DFT results

r2SCAN predicts that Ga7Ag2Ca3 (space group #166) has a lightness in the CIE L*a*b* color space of 84, an a* of 0.00, a colour coordinate b* of 2 and a C*ab of 2.
r²SCAN with spin–orbit coupling predicts that Tl3Ca2PaS6 (space group C2/m) has a valence-band spin-splitting energy of 0.00 meV, a spin-splitting coefficient αVB of 0.00 eV Å, a conduction-band spin splitting of 0.00 meV and a conduction-band spin-splitting constant α of 0.00 eV Å.
r2SCAN predicts that Al2Ga2Mg (space group #139) (remark: metallic, and in good metals electrons carry most of the heat) has a B/G of 3.83, a longitudinal sound velocity of 4.87 km s⁻¹, a transverse wave speed cT of 2.14 km s⁻¹, a mean sound speed of 2.42 km s⁻¹, a T_Debye of 272 K and a minimum lattice thermal conductivity κ_min of 0.73 W m-1 K-1.
r²SCAN+rVV10 predicts that La2I5 (space group #11) has a formation enthalpy of -1.7 eV/atom.
r2SCAN gives Ta2BaN4 (space group #9) a ⟨V_Bader⟩(Ba) of 28.6 Å3, a ⟨V_Bader⟩(Ta) of 12.7 Å3 and a ⟨V_Bader⟩(N) of 20.4 Å3.
r2SCAN gives PtSr2GeN (space group #11) a shear elastic modulus of 16.9 GPa, a Young's modulus E of 46.0 GPa, a Poisson's coefficient ν of 0.36, a theoretical density of 6.57 g/cm³, an inverse volume compressibility of 52.0 GPa and a universal elastic anisotropy index of 1.9.
r2SCAN gives Zn4Mg6Ba (space group #187) a bulk modulus K of 44 GPa.
HSE06 gives CsRbGeSe3 (space group C2/m) a calculated Eg^dir of 2.63 eV and a calculated energy gap including spin-orbit interaction of 2.53 eV.